Calculated properties

ωB97M-V/SMD//B3LYP-D4 run on the aqueous oxidation of the Si-H bond of SiH(GeH3)F-H (a cluster model of SiGe) by HO2⁻, 3 further explicit waters, etchant at 1 mol/L, multistep oxidation (remark: this method missed its lab check; no saddle was found, so a constrained structure stands in for it; in ωB97M-V/SMD it lies below a neighboring minimum, so is no barrier from that side) finished: Gibbs energy of the first transition state relative to the separated reactants (Si-O forms, 25 °C) = 21.0 kJ/mol
ωB97M-V//ωB97X-D3(BJ) run on gaseous WH2F⁻, quintet, anion of: fluorodihydridotungsten (remark: the singlet is spin-contaminated, so the true gap may differ much) finished: electronic energy of the singlet relative to the quintet = 0.55 eV
ωB97M-V/SMD//B3LYP-D4 run on Ga-P bond breaking by H2O in the water-solvated Ga(OH)2(H2O)-PH2 cluster model of GaP, 6 further explicit waters, in pure water, hydrolysis (remark: this method missed its lab check; the metal has fewer neighbors than in many solids, so may react far more easily than its film; the metal may hold too few waters; ωB97M-V's barriers on metals are below measured ones) finished: Gibbs energy barrier at 25 °C (largest rise from the reactants or any minimum reached first) = 67.7 kJ/mol, log10 of the Eyring rate per bond in s⁻¹ (25 °C, in pure water) = 0.9
PBE0-D3(BJ) on r²SCAN+rVV10 geometries run on organosilicate glass (SiCOH) with two methyl groups to three Si (modelled as Si27C18O45H54), reaction Si-O + HF → Si-F + H-O of one molecule with one Si-O bond, at one 1.64 Å bond picked for a low transition state, with the attacked Si bonded to 3 O and 1 C, and the leaving O to 2 Si at an angle of 127° to the bond (remark: not checked against measurements; the glass is a bond-switching model) finished: energy of the molecule beside the bond before it reacts (relative to the free gas and the empty glass) = -0.38 eV
rev-vdW-DF2 run on reaction Al(CH3)* + H* → Al* + CH4* on Al-terminated θ-CuAl2(001) (remark: this method puts whole depositions too far uphill) finished: reaction energy (each species adsorbed separately) = -0.40 eV
PBEsol run on a 4-atom Bi cluster on Cu(111), lowest form found, unreacted with the surface (remark: the same calculation in r2SCAN+rVV10 missed its lab check; a larger cell may hold a lower, longer shape) finished: binding energy per atom against isolated adatoms (positive if bound) = 0.32 eV, energy to detach one atom as an isolated adatom = 0.40 eV, binding energy per atom against free atoms (positive if bound) = 3.58 eV, energy to split into adsorbed clusters of 2 and 2 atoms = 0.60 eV
binary-encounter-Bethe (BEB) theory on Hartree-Fock orbitals with an ωB97M-V threshold run on gaseous TiCp2Me, name: bis(cyclopentadienyl)(methyl)titanium (remark: not checked against measurements; Hartree-Fock's electronic state may differ from DFT's) finished: total electron-impact ionization cross section at 8 eV = 0.584 Å², total electron-impact ionization cross section at 10 eV = 1.65 Å², total electron-impact ionization cross section at 12 eV = 3.48 Å², total electron-impact ionization cross section at 15 eV = 6.21 Å², total electron-impact ionization cross section at 20 eV = 12.1 Å², total electron-impact ionization cross section at 30 eV = 20.7 Å²
rev-vdW-DF2 run on H(ads) on Mo(110) predosed with F to 10.7 atoms per nm², 1.12 nm² cell (remark: the layer has a lower arrangement that the search missed) finished: shortest bond from adsorbate H to surface Mo = 1.88 Å
PBEsol on r²SCAN geometries run on MoSi2 (space group I4/mmm), Pt migration by the vacancy mechanism, on Mo's site, paired with a vacancy of Mo (remark: the same calculation in r2SCAN missed its lab check; may not be converged with the cell's size; an upper bound) finished: activation energy of diffusion at a fixed vacancy concentration = 5.87 eV
r²SCAN+rVV10 run on hydroxylated monoclinic-phase HfO2 (-111), OH site density 2.3 per nm² terminal plus 2.3 per nm² bridging, reaction O-H* + MoCl5 → O-MoCl4* + HCl (first ligand exchange), 1.31 nm² cell (remark: this method missed its lab check on barriers; a higher saddle may lie on the way; a lower path may exist; no saddle was found; other bonds change too) finished: activation barrier (from the start of the path) = 1.19 eV
r²SCAN+rVV10 run on (101)-oriented alpha-cristobalite SiO2 with 4.9 Q3 Si-OH surface sites per nm², band of the bend of OH bonded to Si (mixed with the motion of the slab's own bonds; Si-O stretch of OH bonded to Si; the 3rd highest in wavenumber of 3 such; one mode per cell) at the reacting site after the step Mo(CO)6 → Mo(CO)5* + CO, 1.6 nm² cell (remark: the product may have lower forms; less sure, as it couples to atoms that were held) finished: share of the named motion in the band = 59 %
r2SCAN run on 4H-SiC (space group P63mc), C-site Ge (Ge_C), 4H polytype, hexagonal (h) C site, charge +1, 1 unpaired electron (remark: rough, as its electronic state depends on the k-points) finished: displacement of Ge from the lattice site = 0.04 Å
PBEsol run on wurtzite-type AlN with gadolinium substituted on 41.7% of the cation sites, stress-free, one quasi-random Al28Gd20N48 cell finished: static permittivity perpendicular to c (at fixed strain) = 12.08, static permittivity along c (at fixed strain) = 14.93
detailed balance with unit sticking on optB88-vdW//rev-vdW-DF2 run on adsorbed CH3C(CH2)OH on Rh(111) (remark: the same calculation in rev-vdW-DF2 missed its lab check on binding energies) finished: log10 of the desorption rate constant in s⁻¹ (200 °C) = 4.1, log10 of the desorption rate constant in s⁻¹ (300 °C) = 6.5, log10 of the desorption rate constant in s⁻¹ (400 °C) = 8.1
HSE06 run on baddeleyite (ZrO2), Zr-site La (La_Zr), charge +2, spin 3/2, about C1 symmetry (remark: a lower, rearranged state exists) finished: net spin on all the La atoms = 0.04 electrons, net spin on all the O atoms = 3.08 electrons, net spin on all the Zr atoms = -0.12 electrons
transition-state theory on ωB97M(2)//PBE0-D3(BJ) run on gas-phase reaction Zr(NHtBu)4 → Zr(NH2)(NHtBu)3 + Me2C=CH2 (remark: not checked against measurements) finished: log10 of the high-pressure rate constant in s⁻¹ (200 °C) = -17.9, log10 of the high-pressure rate constant in s⁻¹ (300 °C) = -12.4, log10 of the high-pressure rate constant in s⁻¹ (400 °C) = -8.5